Computed values

## Si dangling bond with one Ge, one O and one Si neighbour near the interface of HfO2/SiO2 on (001)-oriented Si0.5Ge0.5 strained to Si, 0.4 Å deep in Si0.5Ge0.5 from interface 4, the bottom (001) face of Si0.5Ge0.5 in contact with SiO2
HISS results
remark: one site in one model; the same calculation in HSE06 failed its lab check on Si and SiC
transition level above valence band of Si0.5Ge0.5 (0/-1): 0.84 eV

## interstitial H near the SiO2/Si0.5Ge0.5(001) interface, with Si0.5Ge0.5 strained to match Si, 5.6 Å inside a-SiO2 from interface 1, coordinated by 1 O (q = +1) or 1 Si (q = -1)
HISS results
remark: one site in one model; one charge is only metastable; the same calculation in HSE06 missed its lab check
transition level above valence band of Si0.5Ge0.5 (+1/0): 1.16 eV

## Ge vacancy near the interface of coherently strained Si0.5Ge0.5 on a Si(001) substrate, 4.9 Å from interface 1 on the Si0.5Ge0.5 side, at a site with 2 Ge and 2 Si nearest neighbours
TASK results
remark: one site in one model; the same calculation in HSE06 missed its lab check
transition level above valence band of Si0.5Ge0.5 (0/-1): 0.27 eV
transition level above valence band of Si0.5Ge0.5 (-1/-2): 0.31 eV